Calculated properties

bare Co(0001), ordered monolayer of the alcohol C8H18O (R-OH → RO* + ½ H2, R = octyl), 5.44 molecules per nm², 2 per cell by rev-vdW-DF2 (remark: this kind of calculation missed its lab check; such tilts were far too large) => mean tilt angle θ of the tails relative to the surface normal 22.5 degrees
acid dissociation [Cu(C2H3N3)(H2O)5]²⁺ ⇌ [Cu(C2H2N3)(H2O)5]⁺ + H⁺ in water, ligand, in any protonation state: 1,2,4-triazole by r2SCAN-D4/SMD//B3LYP-D4 with no outer waters and a literature proton hydration energy (remark: the same calculation in ωB97M-V/SMD missed its lab check; the method's mean absolute error on like measurements is 4.0 log units) => acidity constant pK_a at 25 °C 4.7